DFT results

Calculations on monolayer SnSe in the SnS structure (at -4% biaxial strain, in a form with no polar shift, on the polar form's lattice) with DFT (PBEsol) (remark: not checked against measurements; it has no polar well) yield an energy difference ΔE relative to the polar phase of 0.00 meV per 4-atom cell. With DFT (PBEsol), we obtain for monolayer SnTe in the SnS structure (at +4% strain along the zigzag axis with the other axis held, in a form with no polar shift, on the polar form's lattice) (remark: not checked against measurements; it has no polar well) an energy difference ΔE relative to the polar phase of 0.06 meV per 4-atom cell. With HSE06 on r2SCAN+rVV10 geometries, we obtain for the SnS-type phase of monolayer SnS (at +2% strain along the zigzag axis with the other axis held, in a form with no polar shift, on the polar form's lattice) (remark: not checked against measurements) an energy difference ΔE relative to the polar phase of 118.09 meV per 4-atom cell. With r2SCAN meta-GGA, we obtain for monolayer GeS in the SnS structure (at -4% biaxial strain, in a form with the cell's two metals shifted opposite ways, on the polar form's lattice) (remark: not checked against measurements; the gap closes away from the polar form, so it's sensitive to the k-mesh) an energy difference ΔE relative to the polar phase of 258.93 meV per 4-atom cell.